DFT results

r2SCAN meta-GGA predicts that Y5Ir2O12 [C2/m] has an electron occupation of the 4d subshell per yttrium atom of 1.1, a normalized first moment of the occupied Y 4d projected density of states about the VBM of -3.71 eV, an electron occupation of the 5d subshell per iridium atom of 6.5, a normalized first moment of the occupied Ir 5d projected density of states about the VBM of -4.13 eV, an electron occupation of the 2p subshell per oxygen atom of 4.9 and a normalized first moment of the occupied O 2p projected density of states about the VBM of -3.65 eV.
r²SCAN+rVV10 predicts that C18H26N2O14S2 [P-1] has a volume per atom of 8.8 Å3/atom.
r2SCAN meta-GGA predicts that NiPd2Cu2 [C2/m] has a C11 of 242 GPa, a C12 of 163 GPa, a C13 of 116 GPa, a C22 of 215 GPa, a C23 of 147 GPa and a C33 of 258 GPa.
r²SCAN+rVV10 predicts that C15H10Cl3NO2 [P-1] has an a-axis hole effective mass of 10 m0.
r²SCAN+rVV10 predicts that C13H18N2O3 [P21] has an electron occupation of the 2p subshell per carbon atom of 2.7, a normalized first moment of the occupied C 2p projected density of states about the VBM of -5.86 eV, an electron occupation of the 1s subshell per hydrogen atom of 0.7, a normalized first moment of the occupied H 1s projected density of states about the VBM of -5.98 eV, an electron occupation of the 2p subshell per oxygen atom of 4.2 and a normalized first moment of the occupied O 2p projected density of states about the VBM of -4.90 eV.
r2SCAN meta-GGA gives As4Ba2Cu3 [Ibam] a closest Cu–As contact distance of 2.42 Å and a closest Ba–As contact distance of 3.32 Å.
r2SCAN meta-GGA gives Ce3Pt5Si [Imma] a volume per atom of 20.0 Å3/atom.
r2SCAN meta-GGA predicts that Zr6FeSb2 [P-62m] has a density of states at the Fermi level with spin-orbit coupling of 0.64 per eV per atom.
r2SCAN meta-GGA predicts that Mn3S4 [P-1] has a C44 of 37.2 GPa, a C55 of 26.2 GPa, a C66 of 35.9 GPa, a C14 of -4.6 GPa, a C15 of 10.7 GPa and a C16 of -13.8 GPa.
r²SCAN+rVV10 shifted to the HSE06 gap predicts that Br2GeSmY [P3m1] has a refractive index at 589 nm (E ⊥ c) of 1.98 and a n_c(589 nm) of 3.19.
r2SCAN meta-GGA gives MnPt5Zn6 [Cmmm] a magnitude of the Mn spin magnetic moment with spin-orbit coupling of 3.90 μB.
r²SCAN shifted to the HSE06 gap + spin-orbit coupling gives Li2PbGeO4 [Pmn21] a n(0) of 2.01, an ε_inf of 4.02, an index of refraction at 589 nm of 2.07, an optical birefringence (λ → ∞) of 0.023, a double refraction for 589 nm light of 0.026 and a reciprocal dispersive power of 20.